Calculated properties

| Compound | Space group | Case | Method | Remark | Result |
|---|---|---|---|---|---|
| monoclinic HfO2 | P21/c | Ba on Hf's site next to interstitial H, net spin 1 μB at charge -2 and 0 μB at charge -3 | HSE | one charge is never the lowest (negative U); such energies were too low in their lab check | vertical optical emission energy, conduction band to defect, charge -2 before capture 1.24 eV; vertical optical ionization energy, electron to the conduction band, initial charge state -3 4.65 eV |
| diamond cubic Si | - | Si–Bi defect pair (Si(i)–Bi(Si)), net spin 1 μB at charge +2 and 0 μB at charge +1, in a metastable form at charge +1 | DD-r2SCAN | one charge is never the lowest (negative U); it has rearranged away from the named sites; the pair isn't bound at some charges; such values missed their lab check | vertical optical emission energy, conduction band to defect, charge +2 before capture 0.55 eV; vertical optical ionization energy, electron to the conduction band, initial charge state +1 1.03 eV; vertical emission energy for radiative hole capture at charge state +1 0.12 eV; vertical photoionization energy for hole emission from charge state +2 0.60 eV |
| alpha-Al2O3 | - | vacancy–F defect pair (V(O)–F(O)), net spin 1 μB at charge 0 and 0 μB at charge -1 | HISS | such values missed their lab check | vertical optical emission energy, conduction band to defect, charge 0 before capture 0.18 eV; vertical optical ionization energy, electron to the conduction band, initial charge state -1 3.01 eV; vertical emission energy for radiative hole capture at charge state -1 6.44 eV; vertical photoionization energy for hole emission from charge state 0 9.27 eV |
| 4H-SiC | P6_3mc, No. 186 | H–Si defect pair (H(i)–Si(C)), on the hexagonal site of C, net spin 1 μB at charge 0 and 0 μB at charge -1, in a metastable form at charge -1 | r²SCAN | one charge is never the lowest (negative U); such energies were too low in their lab check | vertical optical emission energy, conduction band to defect, charge 0 before capture 0.40 eV; vertical optical ionization energy, electron to the conduction band, initial charge state -1 1.93 eV; vertical emission energy for radiative hole capture at charge state -1 0.68 eV; vertical photoionization energy for hole emission from charge state 0 2.20 eV |